Simulation summary

compound, space group, system, method, remark, "Δρ0,avg/c in the dilute limit [μΩ cm per at.%]"
CaSi, "Cmcm, #63", missing Ca atom paired with O in an interstitial position (V_Ca–Oᵢ), RPBE + defect scattering theory, "not checked against measurements; only metastable, as the same atoms are lower as a pair", 51.5
HfSi₂, "Cmcm, #63", missing Hf atom paired with N in an interstitial position (V_Hf–Nᵢ), PBEsol + defect scattering theory, not checked against measurements, 73.2
Al₃Nb, "I4/mmm, #139", "missing Al atom paired with O in an interstitial position (V_Al–Oᵢ), D0_22 phase, vacant Al 4d site", PBEsol + defect scattering theory, "not checked against measurements; only the initial slope, as a whole at.% may add far less", 173
Cu3Al, Pmmn, "C at a vacancy of Cu near Cu on Al's site, with the a axis shorter than b", LAK + defect scattering theory, not checked against measurements; another form has nearly the same energy, 13.3
Al₃Pd₂, "P3̄m1, #164", "N at a vacancy of Pd near Pd on Al's site, replacing one 1a Al atom", PBEsol + defect scattering theory, not checked against measurements; probably only metastable against splitting into two defects, 40.2